Crystal & Symmetry & Theory & Remark & Result \\
\hline
SrCd2H6 & P-31m & r2SCAN & - & mean electron mass 0.53 electron masses \\
Ge7S2Se2Te3 & R-3m & PET-OMat-S (machine-learned potential) & without LO-TO splitting & top optical phonon 220 cm⁻¹ \\